PBEsol predicts that a Ga_Hf^{×} center in tetragonal Ga9Hf2Mg (P4/mmm, no. 123) (supercell size: 24 atoms) has a density of electronic states g(E) within roughly 0.4 eV on either side of the Fermi level of 0.405 states/eV per atom. r²SCAN gives Ga substituting for Al in Ba2ZnAl (R3m) (1 in 7) a density of electronic states g(E) within roughly 0.4 eV on either side of the Fermi level of 0.965 states/eV per atom. PBEsol predicts that orthorhombic CoTiAs (Pnma, no. 62) has a density of electronic states g(E) within roughly 0.4 eV on either side of the Fermi level of 0.566 states/eV per atom. HSE06 gives hexagonal Al2Ti (P63/mmc, no. 194) a density of electronic states g(E) within roughly 0.4 eV on either side of the Fermi level of 0.287 states/eV per atom. HISS predicts that a neutral W vacancy (site 1 of 3) in TaW3Mo3N7 (Cm) (42-atom cell) has a density of electronic states g(E) within roughly 0.4 eV on either side of the Fermi level of 0.298 states/eV per atom. HSE06 predicts that a Vac_N^{×} center in tetragonal La2CaSbN (P4/mmm, no. 123) (supercell size: 40 atoms) has a density of electronic states g(E) within roughly 0.4 eV on either side of the Fermi level of 0.544 states/eV per atom. r2SCAN+D3(BJ) predicts that trigonal Hf3S4Te2 (P3m1, no. 156) has a density of electronic states g(E) within roughly 0.4 eV on either side of the Fermi level of 0.191 states/eV per atom. HSE06 gives tetragonal Co2FeW (P4/mmm, no. 123) a density of electronic states g(E) within roughly 0.4 eV on either side of the Fermi level of 0.288 states/eV per atom.